Calculations on a two-dimensional structure of LaCI in C2/m, #12 (2 monolayers) with PBE+D3(BJ) yield a density of electronic states g(E) within roughly 0.2 eV on either side of the Fermi level of 0.315 states/eV per atom. With PBE, we obtain for intermetallic NbRu₃Al₂ in P3̄m1, #164 a density of electronic states g(E) within roughly 0.2 eV on either side of the Fermi level of 0.456 states/eV per atom, a polycrystalline shear modulus in the Voigt-Reuss-Hill approximation of 108.2 GPa, a Hill Young's modulus EH of 279.0 GPa, an elastic tensor component C11 of 371.6 GPa, an elastic tensor component C12 of 142.4 GPa and an elastic tensor component C13 of 151.5 GPa. Calculations on a cubic TiC(110) slab (12.3 Å slab) with vdW-DF2 yield a density of electronic states g(E) within roughly 0.2 eV on either side of the Fermi level of 0.377 states/eV per atom. With PBE, we obtain for titanium silicide (TiSi) in Cmmm, #65 a density of electronic states g(E) within roughly 0.2 eV on either side of the Fermi level of 0.571 states/eV per atom and a Fermi-surface average of vF of 4.143 10⁵ m/s. Calculations on Fe₂PAsSe₆ in Cm, #8 with rev-vdW-DF2 yield a density of electronic states g(E) within roughly 0.2 eV on either side of the Fermi level of 0.726 states/eV per atom. Calculations on HfTiGe2Si2 in F222 with PBEsol yield a density of electronic states g(E) within roughly 0.2 eV on either side of the Fermi level of 0.348 states/eV per atom, a polycrystalline shear modulus in the Voigt-Reuss-Hill approximation of 101.0 GPa, a Hill Young's modulus EH of 243.6 GPa, a VRH Poisson's ratio of 0.205, an aggregate compressional wave velocity VP of 5.991 km s⁻¹ and a transverse wave speed cT in a polycrystalline solid of 3.649 km s⁻¹. With WC, we obtain for a rock-salt TiN(110) slab (9.0 Å slab) a density of electronic states g(E) within roughly 0.2 eV on either side of the Fermi level of 0.385 states/eV per atom. With PW91, we obtain for a MgZn2-type KAu₂(101̄0) slab (10.0 Å slab) (remark: doubtful) a density of electronic states g(E) within roughly 0.2 eV on either side of the Fermi level of 0.265 states/eV per atom. Calculations on a tetragonal Bi₂Pd(100) slab (6.7 Å slab) with PBE yield a density of electronic states g(E) within roughly 0.2 eV on either side of the Fermi level of 0.551 states/eV per atom. Calculations on a two-dimensional structure of MoSeTe in Pm, #6 (1 ML) with PBE+D3(BJ) yield a density of electronic states g(E) within roughly 0.2 eV on either side of the Fermi level of 0.224 states/eV per atom. Calculations on CoAl6 in Immm with r²SCAN yield a density of electronic states g(E) within roughly 0.2 eV on either side of the Fermi level of 0.311 states/eV per atom. With PBE, we obtain for the (0001) surface of hcp Cu in P63/mmc (12.5 Å film) a density of electronic states g(E) within roughly 0.2 eV on either side of the Fermi level of 0.331 states/eV per atom. Calculations on an Al(001) slab in Fm3̄m, #225 (4.0 Å slab) with LDA (remark: doubtful: the k-mesh, or the interpolation on it, may be too coarse) yield a density of electronic states g(E) within roughly 0.2 eV on either side of the Fermi level of 0.427 states/eV per atom. With LDA, we obtain for the (112̄0) facet of calcium nitride (Ca₂N) in R3̄m, #166 (8.9 Å slab) a density of electronic states g(E) within roughly 0.2 eV on either side of the Fermi level of 0.340 states/eV per atom. With RPBE, we obtain for a (112̄0) thin film of Al₄P₂S₃ (with a thickness of about 8 Å, orientation given in the ordered crystal's own axes) (remark: doubtful) a density of electronic states g(E) within roughly 0.2 eV on either side of the Fermi level of 0.499 states/eV per atom. With PBE, we obtain for an intermetallic Pd₂Ni₃(100) slab in C2/m, #12 (7.4 Å slab) a density of electronic states g(E) within roughly 0.2 eV on either side of the Fermi level of 1.690 states/eV per atom, a DOS spin polarization near EF of -80.72 % and a largest local spin magnetic moment μ_spin of 0.868 μ_B. With rev-vdW-DF2, we obtain for a two-dimensional structure of MnFeP₂S₆ in C2, #5 (2 monolayers) a density of electronic states g(E) within roughly 0.2 eV on either side of the Fermi level of 0.759 states/eV per atom, a DOS spin polarization near EF of -1.88 % and a largest local spin magnetic moment μ_spin of 3.908 μ_B. With LDA, we obtain for a two-dimensional structure of niobium molybdenum selenide (NbMoSe₄) in Pmmn, #59 (1 ML) a density of electronic states g(E) within roughly 0.2 eV on either side of the Fermi level of 0.681 states/eV per atom. With RPBE, we obtain for an intermetallic IrRh₅(100) slab in C2/m, #12 (6.6 Å slab) a density of electronic states g(E) within roughly 0.2 eV on either side of the Fermi level of 1.756 states/eV per atom. Calculations on the (010) facet of iron nickel boride (FeNiB₂) in Amm2, #38 (5.7 Å slab) with PBEsol yield a density of electronic states g(E) within roughly 0.2 eV on either side of the Fermi level of 0.534 states/eV per atom, a DOS spin polarization near EF of -26.24 % and a largest local spin magnetic moment μ_spin of 1.923 μ_B. With r²SCAN, we obtain for a (001) thin film of Au (thickness ~12 Å, Ta replacing the outermost Au atoms) a density of electronic states g(E) within roughly 0.2 eV on either side of the Fermi level of 1.156 states/eV per atom. With PBE, we obtain for cubic TaC a density of electronic states g(E) within roughly 0.2 eV on either side of the Fermi level of 0.318 states/eV per atom and a Fermi-surface average of vF of 9.534 10⁵ m/s. Calculations on a MoGeSi(010) slab in Fdd2, #43 (8.8 Å slab) with r2SCAN+rVV10 yield a density of electronic states g(E) within roughly 0.2 eV on either side of the Fermi level of 0.502 states/eV per atom. With PBE, we obtain for an intermetallic RhCo(112̄0) slab in P6̄m2, #187 (6.6 Å slab) a density of electronic states g(E) within roughly 0.2 eV on either side of the Fermi level of 1.293 states/eV per atom, a DOS spin polarization near EF of -48.58 % and a largest local spin magnetic moment μ_spin of 2.133 μ_B. Calculations on the (11-20) surface of Si2CGe in R3m (6.9 Å film) with optB86b-vdW yield a density of electronic states g(E) within roughly 0.2 eV on either side of the Fermi level of 0.289 states/eV per atom. Calculations on tetragonal rutile VO₂ with PBE (remark: doubtful) yield a density of electronic states g(E) within roughly 0.2 eV on either side of the Fermi level of 0.798 states/eV per atom. Calculations on a Mo(110) slab in Im3̄m, #229 (17.6 Å slab) with PBE yield a density of electronic states g(E) within roughly 0.2 eV on either side of the Fermi level of 0.754 states/eV per atom. With PBE, we obtain for the (010) facet of nisbite (NiSb₂) (9.6 Å slab) a density of electronic states g(E) within roughly 0.2 eV on either side of the Fermi level of 0.547 states/eV per atom. Calculations on the (101̄0) facet of hafnium zirconium carbide (Hf₂ZrC₃) in P3̄m1, #164 (8.6 Å slab) with PBE yield a density of electronic states g(E) within roughly 0.2 eV on either side of the Fermi level of 0.642 states/eV per atom. Calculations on a hexagonal ReB₂(101̄0) slab (5.0 Å slab) with PBE yield a density of electronic states g(E) within roughly 0.2 eV on either side of the Fermi level of 0.326 states/eV per atom. With PBE, we obtain for the (001) surface of CoPtSi2 in P21 (14.1 Å film) a density of electronic states g(E) within roughly 0.2 eV on either side of the Fermi level of 0.342 states/eV per atom. With PBEsol, we obtain for a (0001) thin film of intermetallic Ag₂Cu (approx. thickness: 13 Å, orientation: {111} (parent cubic basis), substitution: Mg for outermost Ag) a density of electronic states g(E) within roughly 0.2 eV on either side of the Fermi level of 0.372 states/eV per atom.